Calculated properties

* amorphous InGaZnO4 of low density (5.24 g/cm³), In atom (bonded to 5 O; 3.61 Å from the defect) at an O vacancy holding one H (charge -1; as H on metal; the missing O was bonded to 1 In, 1 Ga and 1 Zn; nearest metals Ga at 1.7 Å, Zn at 1.9 Å, Zn at 2.9 Å, In at 3.2 Å and In at 3.6 Å): DFT-r2SCAN (remark: such values missed their lab check, which had only other elements; a learned potential made the glass; it may ionize in a larger cell; metals trap two of the electrons, and in HSE06 such forms are almost never as stable as charge +1) quadrupole coupling C_Q of ¹¹⁵In 229 MHz, field-gradient asymmetry η 0.62